DFT results

DFT-r2SCAN run on Ti₃PtSe₆ in R3̄, neutral titanium vacancy (V_Ti) (site 2 of 2), relative to the pure elements, supercell of 30 atoms finished: formation energy E_f = 3.79 eV
DFT-PBEsol run on orthorhombic ZnSiN2 in Pna21, Sb substituting for Si, 1 in 8 finished: substitutional energy = 6.24 eV
DFT (LDA) run on MoO2 in Fm-3m, (311) surface, 8.9 Å film (remark: doubtful) finished: calculated energy gap = 0.00 eV
rVV10 run on NbMoSSe3 in Pmm2, P substituting for S, 1 in 4 finished: density of states within about 0.4 eV of the Fermi energy = 0.575 states/eV per atom